Simulation summary

## PS2SeTl (space group Immm)
r2SCAN+rVV10 results
Bader partial charge averaged over Tl sites: 0.67 e
Bader partial charge averaged over P sites: 1.37 e
Bader partial charge averaged over Se sites: -0.25 e
Bader partial charge averaged over S sites: -0.89 e

## La8Ag2C (space group C2/m)
DFT (r2SCAN) results
C 2p PDOS per atom integrated over occupied states: 3.1
occupied C 2p band center relative to the Fermi level: -1.79 eV